1. NiAs(10-11) on Rb2PtS2(011): r²SCAN+rVV10 (remark: this method failed a lab check: work of separation) ideal work of separation (W_sep) 0.83 J/m2
2. NiAl(110) on TiO2-terminated BaTiO3(001) (cubic perovskite structure): r²SCAN+rVV10 (remark: this method failed a lab check: a work of adhesion's change between two substrates) separation work 1.54 J/m2, work of adhesion (limited to the metal's work of cohesion) 1.54 J/m2, Young's contact angle 103 °